First-principles data

Calculations on GaVZr₂N (space group Cmc2₁) with DFT (PBEsol) yield a bulk modulus of 160 GPa.
Calculations on Sn3S3Se2Te (space group R3) with rVV10 yield a bulk modulus of 35 GPa.